Calculated properties

| Compound | Theory | Shortest interfacial contact distance [angstrom] | Dipole potential step across the interface [eV] |
|---|---|---|---|
| anti-ThCr2Si2-type La₂BiO₂ (103) on top of rhombohedral CaGa₂As₂ (10-14) | r2SCAN+rVV10 | 2.26 | 0.03 |